First-principles data

Formula; Space group; Case; Method; Result; measured
Ruddlesden-Popper Ba2SnO4; I4/mmm, No. 139; pressure: 4.5 GPa; PBEsol; "lowest optical phonon at the zone centre (negative if imaginary) 95.22 cm⁻¹; mean lattice thermal conductivity at 300 K 5.876 W/(m K); lattice thermal conductivity across the c axis at 300 K 6.212 W/(m K); lattice thermal conductivity along the c axis at 300 K 5.204 W/(m K); mean lattice thermal conductivity at 300 K with a single isotope of each element 5.908 W/(m K)"; -
Ti4FeRe3; Im-3m, No. 229; -; PBEsol; formation energy -0.40 eV per atom; -
TiPdGe; F-43m, No. 216; pressure: 10 GPa; WC; computed band gap 0.76 eV; -
cubic diamond (C); -; -; PBE; "Poisson's ratio (Hill average) 0.071; Vickers hardness (empirical estimate) 78.52 GPa; longitudinal speed of sound in a polycrystal 17.93 km/s; transverse speed of sound in a polycrystal 12.18 km/s; elastic Debye temperature 2215 K"; Poisson's ratio = 0.07 (diamond, CVD), Vickers hardness = 100 GPa (diamond, microhardness), longitudinal speed of sound = 18000 m/s (diamond), transverse speed of sound = 12.8 km/s (diamond), Debye temperature = 1860 K (diamond, approximate value)